formula	case	functional	remark	distance between the manganese solute and its closest rhodium neighbor [Å]	distance between the manganese solute and its closest carbon neighbor [Å]	distance between the manganese solute and its closest silicon neighbor [Å]	net Bader charge of the Mn solute [e]	m_Hirshfeld of the Mn solute [μ_B]	volume of the Voronoi polyhedron around the Mn solute [Å^3]
Mn at the coincidence heterointerface of Rh(111) on Si-terminated 3C-SiC(111)	most stable solute position, Γ = 1/0.75 atoms/nm², 4:3 interface supercell, twisted by 30°, SiC lattice strained 0.7% and 0.7%	r2SCAN	an idealized interface, with no sites tried inside the SiC	2.64	2.68	2.83	0.91	3.80	14.1